When Ce(Mg) in B4 magnesium selenide (optimal growth conditions for forming the defect) is calculated with r2SCAN+rVV10 with HSE06 band edges (remark: further charges may be stable), the energy of defect formation with the Fermi level at the gap centre is 0.65 eV.

When Si(Al) in tetragonal CuAlBr₄ (copper(I) tetrabromoaluminate) [P4̄2c, tetragonal] is calculated with r2SCAN+rVV10 with HSE06 band edges, the full width at half maximum of the emission band at 300 K for hole capture at charge 0 is 0.55 eV.

We ran r2SCAN with HSE06 band edges on P(Se) in triclinic Mo₂RuSe₄ [P1̄, triclinic] (2i, frac. coords. 0.37 0.63 0.27, growth conditions minimizing the defect's E_form) and found that its charge-state 0 formation energy (EF at the VB maximum) is 1.53 eV and its charge-state -1 formation energy (EF at the VB maximum) is 1.58 eV.

We ran DFT (r2SCAN) on Hf at infinite dilution in ThSi2-type yttrium disilicide (remark: it replaces Y) and found that its ΔH_sol at saturation is 1.48 eV and its solute-induced volume change is -8.8 Å³ per solute atom.

We ran DFT (r2SCAN) on a (0 0 1) slab of monoclinic CaAlSiN₃ (CASN) [P2₁, monoclinic] (terminated by 2 N, with AlSi beneath, from the bulk band edges) and found that its E_vac − E_VBM is 7.11 eV.

When Si on B's site in BiBO3 [P21/c] is calculated with hybrid DFT (HSE06), the (+/0) donor level above the valence band is 3.32 eV, the donor ionization energy (+/0) is 1.10 eV, the acceptor ionization energy (0/-) is 3.65 eV and the (0/-) acceptor level below the conduction band is 0.78 eV.

We ran r2SCAN with HSE06 band edges on Ndᵢ in monoclinic CuNdS₂ [P2₁/c, monoclinic] (remark: further charges may be stable) and found that its no-phonon line energy for hole trapping by the defect in charge state +2 is 1.47 eV, its dFC (hole capture, initial charge state +2) is 0.18 eV, its average phonon energy for hole capture in charge state +2 is 24 meV, its lower bound on the HR factor for hole capture at charge +2 is 7.6, its ΔEb (classical, nonradiative hole capture, q = +2) is 2.25 eV and its free-to-bound emission peak (radiative hole capture, initial q = +2) is 1.29 eV.

We ran r2SCAN on a learned potential's paths on W diffusion via vacancies in cubic W (tungsten) [Pm3̄n, cubic] (path: the easiest that leads in all three directions) and found that its 3D migration barrier is 2.80 eV.

When Sb on Ge's site in BaGeTeO6 [P-6c2] (in the growth that favours it most) is calculated with r2SCAN with HSE06 band edges (remark: further charges may be stable), the energy of defect formation with the Fermi level at the gap centre is -0.26 eV.

When the (Ge(In)–Mg(In)) defect complex in bixbyite indium(III) oxide is calculated with hybrid DFT (HSE06), the total spin moment for q = +1 is 1 Bohr magnetons and the total spin moment for q = 0 is 0 Bohr magnetons.

We ran r2SCAN with HSE06 band edges on tetragonal SnTiO₄ [I4₁md, tetragonal] (remark: only lower bounds) and found that its p-type pinning level above the valence band edge is 1.24 eV and its n-type Fermi-level limit below the conduction band edge is -0.26 eV.

When V(H) in triclinic CuC₃NH₄I [P1̄, triclinic] (Wyckoff 2i, at 0.27 0.42 0.03 in direct coordinates) is calculated with r2SCAN+rVV10 with HSE06 band edges (remark: further charges may be stable), the no. of unpaired e⁻ (charge 0) is 1 and the no. of unpaired e⁻ (charge -1) is 0.00.